First-principles data

Formula	Space group	Case	Theory	Remark	Result	measured
hexagonal ScAgSn	P-62m	-	optB86b-vdW	-	mean density of states in a window of roughly ±0.2 eV centred on E_F 0.220 states/eV per atom	-
MoO3-II	P21/m	+1.6% uniaxial strain along [010], other dimensions held	r2SCAN+rVV10	without LO-TO splitting	ω_max(Γ) 1046 1/cm	unstrained MoO3 (α, orthorhombic, Pnma): highest zone-centre phonon 995 cm⁻¹ (powder, Raman-active modes only, Raman scattering)
trigonal HfSnS2Se2	P3m1	under biaxial strain of +3% in the (0001) plane	PET-OMat-S+D3(BJ) (machine-learned potential)	-	E_strain 18.24 meV atom⁻¹; avg. in-plane stress (+ = tension) 3.886 GPa	-
tetragonal Al3As2Sb	I-4m2	-0.75% axial strain in the [001] direction	r²SCAN	-	average lateral strain 0.243 %	-